{"formula": "GaAlAsP", "sg": "Pmc21", "xc": "LDA", "energy of mixing ΔE_mix (reference states: GaAlAs₂ and GaAlP₂, both in space group Pmc21) [meV per atom]": 2.658}